{"compound": "wz-GaN:Li,Hf with 4.17% Li and 8.33% Hf as percentages of all cation sites", "system": "zero stress, single Ga42Hf4Li2N48 SQS, homogeneous polarization switching via the nonpolar h-BN-like phase", "method": "r2SCAN", "remark": "not checked against measurements", "switching barrier E_b [meV per formula unit]": 374.5, "energy of the switched state referenced to the as-built state, dopants staying on the same sites [meV per formula unit]": -0.2, "half the switched polarization along c [μC/cm2]": 129.0}
{"compound": "bare α-Al2O3(0001)", "system": "reaction SiH2Cl2 → SiH2Cl* + Cl* (dissociative adsorption), periodic cell with a 1.37 nm² cross section", "method": "r2SCAN+rVV10", "remark": "charges from the smooth valence density", "effective Bader charge at the TS geometry of the O atom taking part in the reaction [e]": -1.64, "effective Bader charge at the TS geometry of the Al atom taking part in the reaction [e]": 2.46, "effective Bader charge at the TS geometry of the Si atom taking part in the reaction [e]": 2.73, "effective Bader charge at the TS geometry of the Cl atom taking part in the reaction [e]": -0.77}
{"compound": "W/o-ZrO2/W stack in short circuit ((001)-oriented Pca2_1 film, (110)-oriented metal)", "system": "8 cation planes thick, bcc W strained to fit the film, abrupt single-domain model, polarization counted from cubic fluorite, with 1 O removed for each outermost cation at its top interface, polarized away from the top interface", "method": "PBEsol with a finer k-mesh on r2SCAN+rVV10 geometries", "remark": "not checked against measurements; includes any change in the interface's reconstruction", "energy relative to the stoichiometric interface (O2 reference at 0 K, uncorrected) [eV per O removed]": 4.21}
{"compound": "Ni(EtCp)2 adsorbed on Al/Ni-terminated NiAl(110) precovered with 1.8 CH3CH(CH2)CH3 per nm²", "system": "1.64 nm² cell", "method": "RPBE//rev-vdW-DF2", "remark": "the same calculation in rev-vdW-DF2 missed its lab check on clean surfaces", "ΔE_ads (negative for stable adsorption) [eV]": 0.29}